DFT results

Within hybrid DFT (HSE06), the (010) surface of YCuO3 (space group Pbcm) (18.2 Å film) is found to have a calculated minimum direct energy gap of 2.377 eV.
Within hybrid DFT (HSE06), a (010)-oriented surface of Ag2SiSeTe2 (space group Cmc2_1, #36) (film thickness 7.4 Å) is found to have a calculated minimum direct energy gap of 1.971 eV.
A nanosheet of SnCu2Cl6 (space group R-3, #148) (1-layer) was studied in r²SCAN+D3(BJ), where its calculated minimum direct energy gap equals 1.037 eV.
A (100)-oriented surface of Ge2Si3 (space group C2/c, #15) (H-capped slab of thickness 8.7 Å) was studied in hybrid DFT (HSE06), where its calculated minimum direct energy gap equals 2.519 eV and its surface energy γ relative to the bulk crystal and gas-phase H2 equals 0.331 J/m2.
Within HSE06+D3, WMoSSe3 (space group P21/m) is found to have a calculated minimum direct energy gap of 1.843 eV.
Within HSE06+D3, a nanosheet of Pt2HfS3Se3 (space group Cm, #8) (3-layer slab) is found to have a calculated minimum direct energy gap of 1.329 eV.
A (110)-oriented surface of Rb2TeO2F4 (space group C2/m, #12) (film thickness 10.4 Å) was studied in GW (G0W0@r²SCAN) (remark: doubtful), where its calculated minimum direct energy gap equals 7.453 eV.
The (010) surface of Sr3As2 (space group Immm) (6.0 Å film) was studied in TM, where its calculated minimum direct energy gap equals 0.497 eV.